Simulation summary

DFT-PBEsol gives a neutral Br vacancy (site 1 of 3) in NbTeBr3 (P2/c) (40-atom cell) a net spin moment of the cell of 0.995 μB and a largest spin moment on one atom of 0.666 μB.

optB88-vdW gives Ge_N in C₂NH₈Br (P2₁/m, No. 11) (substitution level 1/4) (remark: doubtful: the moment doesn't fit the electron count, so bands are partly filled on this k-mesh) a net spin moment of the cell of 0.875 μB and a largest spin moment on one atom of 0.187 μB.

optPBE-vdW predicts that neutral V_Ba in Ba₂LuBiO₆ (C2/m, No. 12) (30-atom supercell) has a net spin moment of the cell of 1.999 μB and a largest spin moment on one atom of 0.155 μB.

DFT (r2SCAN) gives Ni_Mg in α-Mg₃N₂ (substitution level 1/24) a net spin moment of the cell of 2 μB and a largest spin moment on one atom of 1.464 μB.

SCAN+rVV10 gives Sb_S (next to 3 In and 1 Mg) in MgMnIn₄S₈ (R3m, No. 160) (substitution level 1/16) (remark: not the ground state; doubtful: the moment doesn't fit the electron count, so bands are partly filled on this k-mesh) a net spin moment of the cell of 9.4 μB and a largest spin moment on one atom of 4.425 μB.

SCAN+rVV10 predicts that neutral Al_P (site 2 of 2) in GaAl₅N₄P₂ (Cm, No. 8) (24-atom supercell) (remark: doubtful) has a net spin moment of the cell of 0.375 μB and a largest spin moment on one atom of 0.039 μB.

DFT (r2SCAN) predicts that Fe_Si (site 1 of 2) in two-layer pseudowollastonite (CaSiO₃) (substitution level 1/6) has a net spin moment of the cell of 4 μB and a largest spin moment on one atom of 2.937 μB.

AM05 gives neutral Al_As (site 3 of 3) in InAl₅As₆ (P1, No. 1) (36-atom supercell) (remark: doubtful: the moment doesn't fit the electron count, so bands are partly filled on this k-mesh) a net spin moment of the cell of 1.356 μB and a largest spin moment on one atom of 0.379 μB.

DFT-PBEsol gives a neutral Mn vacancy in CaMn2Bi2 (P-3m1) (30-atom cell) (remark: doubtful: the moment doesn't fit the electron count, so bands are partly filled on this k-mesh) a net spin moment of the cell of 4.284 μB and a largest spin moment on one atom of 3.984 μB.

optB88-vdW gives neutral V_Br (5-fold site) in KSnFBr₂ (P2₁/m, No. 11) (30-atom supercell) a net spin moment of the cell of 1 μB and a largest spin moment on one atom of 0.523 μB.

rSCAN gives Ba_Cs in Cs₂GeAs₂ (Ibam, No. 72) (12.5% Ba doping) a net spin moment of the cell of 0.999 μB and a largest spin moment on one atom of 0.062 μB.

DFT (LDA) gives neutral V_F (site 5 of 6) in a sheet of CaSb₂F₁₂ (30-atom supercell) a net spin moment of the cell of 1 μB and a largest spin moment on one atom of 0.285 μB.

SCAN+rVV10 predicts that a neutral Ag vacancy (11-fold site) in Ag5InF8 (I-4) (28-atom cell) has a net spin moment of the cell of 1 μB and a largest spin moment on one atom of 0.479 μB.

v2-sregTM gives P_S (site 2 of 3) in La₃AgSnS₇ (P6₃, No. 173) (substitution level 1/14) a net spin moment of the cell of 1.006 μB and a largest spin moment on one atom of 0.287 μB.

DFT (r2SCAN) predicts that neutral V_Se (site 2 of 3) in La₃MnGaSe₇ (P6₃, No. 173) (24-atom supercell) (remark: not the ground state) has a net spin moment of the cell of 10 μB and a largest spin moment on one atom of 4.350 μB.

rev-vdW-DF2 gives Co substituting for Ag in AgC4N3 (Cm) (1 in 4) (remark: doubtful: it relaxed to a cell whose proportions differ from the given one's by over 8%) a net spin moment of the cell of 2 μB and a largest spin moment on one atom of 1.805 μB.